{"compound": "MoCr4", "space_group": "I4/m, No. 87", "method": "r²SCAN+SOC", "remark": "doubtful: the average over energy may be far from the value at the Fermi level itself, and can even change the other way", "density of states within about 0.4 eV of the Fermi level [states/eV per atom]": 0.696}
{"compound": "K2BF6", "space_group": "Cm", "system": "(010) surface, 10.4 Å film", "method": "GGA-PBEsol", "surface energy [J/m²]": 0.11}
{"compound": "ordered Cs0.5K0.5NaTe", "space_group": "P-3m1, No. 164", "system": "(11-20) face, 10.7 Å thick", "method": "sX-LDA", "ionization potential [eV]": 4.33}
{"compound": "Sb2S3 (antimony trisulfide)", "space_group": "P21/m, No. 11", "system": "2D slab, 3L", "method": "rVV10", "electron affinity [eV]": 4.40}